Calculated properties

Formula	Space group	System	Functional	Remark	Net moment [μB per atom]	observed
Al1 C1 Cr1 Ta1	-	film with its surfaces parallel to the (10-10) planes, ~8 Å thick, indexed on the ordered crystal's axes, outermost Al replaced by Ti	r2SCAN meta-GGA	-	0.55	-
(110)-oriented cubic Al1 Mn1 Pt1 Rh1 surface	F-43m	6.4 Å thick film	WC	-	1.10	-
rhombohedral Ba6 N6 O1 Ru2	R-3	-	HISS	-	0.27	-
monoclinic Co3 Pt1 Ti4	C2/m	-	HSE06 hybrid DFT	-	0.61	-
(010)-oriented orthorhombic Cr5 Fe3 surface	Cmmm	7.9 Å thick film	DFT (PBEsol)	doubtful: the cells may be in different spin or electronic states, so their differences needn't come from the stated change	0.77	-
TaFe	Pm-3m	-	HSE06 hybrid DFT	-	0.51	-
Co1 Pt1	-	film with its surfaces parallel to the (10-10) planes, with a thickness of about 9 Å	r2SCAN meta-GGA	-	1.20	-
orthorhombic Ba1 Cu3 O4	Cmmm	-	HSE06 hybrid DFT	doubtful	0.12	-
Fe2CoNi	R3m	-	HISS	-	2.23	-
ThCr2Si2-type TbFe2Ge2	I4/mmm	(100) surface, 7.9 Å film	BEEF-vdW	-	1.78	-
Co2 Ni5 Pd2	-	film with its surfaces parallel to the (100) planes, thickness t ≈ 10 Å (ordered-cell indices)	WC	-	0.88	-
(100)-oriented tetragonal As2 Ba1 Ir1 Mn1 surface	I-4m2	5.9 Å thick film	DFT (PBEsol)	not the ground state	0.66	-
LuCrO4	I41/amd	(110) surface, 7.4 Å film	r2SCAN meta-GGA	-	0.17	-
tetragonal Cl5 Cr1 F1 La1	I4mm	-	RS-DDH	-	0.38	-
(001)-oriented monoclinic C3 Cr2 Hf2 surface	C2/m	14.5 Å thick film	DFT (PBEsol)	-	0.15	-
(110)-oriented tetragonal Co1 Fe5 Ni4 surface	P4/m	7.9 Å thick film	HISS	doubtful: the cells may be in different spin or electronic states, so their differences needn't come from the stated change	2.12	-
V2GeO6	C2/m	(100) surface, 6.9 Å film	DFT (PBEsol)	-	0.22	-
(110)-oriented cubic Ge1 Ir1 Mn1 Ti1 surface	F-43m	4.2 Å thick film	r2SCAN meta-GGA	doubtful	0.59	-
Fe3Al	Immm	-	PBEsol+SOC	-	1.44	Fe3Al (Fm-3m): saturation moment per atom 1.3 μB
(001)-oriented monoclinic Co5 Ni2 surface	C2/m	16.2 Å thick film	vdW-DF2	-	1.33	-
YMoO3	Pnma	-	HISS	not the ground state	0.60	-
Cs2MnCl6	Fm-3m	(110) surface, 10.7 Å film	r2SCAN meta-GGA	-	0.33	-
(100)-oriented tetragonal Fe3 Mn1 surface	I4/mmm	6.9 Å thick film	HSE06 hybrid DFT	-	3.13	-
(101)-oriented tetragonal Ag1 Ni1 Pt4 surface	P4/mmm	10.7 Å thick film	r2SCAN meta-GGA	-	0.30	-
monoclinic Ag1 In1 Ti1	C2/m	-	BEEF-vdW	-	0.22	-
MnRhCoGa	F-43m	(110) surface, 6.2 Å film	HSE06 hybrid DFT	-	1.50	-
Co1 Fe2 Mn3	-	film with its surfaces parallel to the (010) planes, ~8 Å thick, indexed on the ordered crystal's axes, outermost Mn replaced by Ni	r2SCAN meta-GGA	-	2.56	-
(110)-oriented cubic Mg3 Tb1 surface	Fm-3m	5.1 Å thick film	PBEsol+SOC	-	1.45	-
CsCo2S2	I4/mmm	(100) surface, 5.6 Å film	TM	-	0.03	-
(100)-oriented tetragonal Co2 Fe2 Ni1 surface	I4mm	4.9 Å thick film	DFT (PBEsol)	-	1.90	-
(11-20)-oriented rhombohedral Ba1 Cu1 Ir1 Ni1 surface	R3m	4.2 Å thick film	r2SCAN meta-GGA	-	0.24	-
(100)-oriented tetragonal Cu2 Ge2 U1 surface	I4/mmm	6.0 Å thick film	r2SCAN meta-GGA	-	0.68	-